First-principles data

We ran r²SCAN+rVV10 on r²SCAN geometries on an extra Ru atom in OSG (SiCOH) with a methyl group on every Si (net charge -1, Fermi energy at midgap, cell average over ground-state sites) (remark: not checked against measurements; the glass is a bond-switching model) and found that its solution energy with bulk ruthenium as the reference state is 5.89 eV and its solution energy referenced to the isolated Ru atom is -0.78 eV.